Simulation summary

At the DFT-r2SCAN level, Bi substituting for Zr in Pb3Zr2TiO9 in Cm (1 in 6) shows a calculated widest gap near the Fermi level of 1.856 eV and a calculated gap between filled and empty levels of 0.498 eV. At the DFT-HSE06 level, tetragonal AcSrO2I in I4mm, No. 107 shows a bulk modulus of 33 GPa. At the DFT-r2SCAN level, a neutral Au-on-Zn antisite (10-fold site) in CaAu2Zn5 in Immm (24-atom cell, from the pure elements) shows a formation energy of -0.27 eV. According to SevenNet-l3i5 (machine-learned potential), K2S2O5 in P21/m has a formation energy of -1.61 eV/atom. Experimentally, it has a formation enthalpy of -370.2 kcal/mol. At the rev-vdW-DF2 level, the (110) surface of CaPtPdIn in F-43m (7.1 Å film) shows a density of states within about 0.2 eV of the Fermi level of 0.441 states/eV per atom. According to r2SCAN+rVV10, an isolated sheet of monoclinic CoTeI in C2/m, No. 12 (2 layers) has a calculated smallest direct gap of 0.939 eV. According to vdW-DF-cx, the Ta(Zr) defect (next to 6 Cu and 6 P) in trigonal Cu2Fe2Zr3P4 in P-3m1, No. 164 (1 in 9) has a density of states within about 0.4 eV of the Fermi level of 0.501 states/eV per atom. At the DFT-HSE06 level, triclinic ordered Li2Sn0.5Si0.5S3 in P1, No. 1 shows a calculated band gap of 3.63 eV.